Q: What does diffusion Monte Carlo on cohesion (with LDA's fixed nodes) give for wurtzite BeO (P63mc, #186)?
A: The cohesive energy E_coh from diffusion quantum Monte Carlo is 6.10 eV atom⁻¹.
Experimentally, it has a cohesive energy of 6.12 eV per atom (heats of formation).

Q: What does diffusion Monte Carlo on cohesion (with LDA's fixed nodes) give for pyrite-type MgSe2 (Pa-3, #205)?
A: The cohesive energy E_coh from diffusion quantum Monte Carlo is 3.25 eV atom⁻¹.

Task: estimate the diffusion Monte Carlo on cohesion (with LDA's fixed nodes) result for Sr3P4 (Fdd2, #43).
Answer: cohesive energy E_coh from diffusion quantum Monte Carlo 3.70 eV atom⁻¹

Task: estimate the diffusion Monte Carlo on cohesion (with LDA's fixed nodes) result for Be2MgP2 (P-3m1, #164).
Answer: cohesive energy E_coh from diffusion quantum Monte Carlo 3.55 eV atom⁻¹

Q: What does diffusion Monte Carlo on cohesion (with LDA's fixed nodes) give for RbBS2 (R-3c, #167)?
A: The cohesive energy E_coh from diffusion quantum Monte Carlo is 4.21 eV atom⁻¹.

Task: estimate the diffusion Monte Carlo on cohesion (with LDA's fixed nodes) result for Mg3Si9B36C (R3m).
Answer: cohesive energy E_coh from diffusion quantum Monte Carlo 5.64 eV atom⁻¹

Task: estimate the diffusion Monte Carlo on cohesion (with LDA's fixed nodes) result for RbNaO2H2 (I4/mcm, #140).
Answer: cohesive energy E_coh from diffusion quantum Monte Carlo 3.47 eV atom⁻¹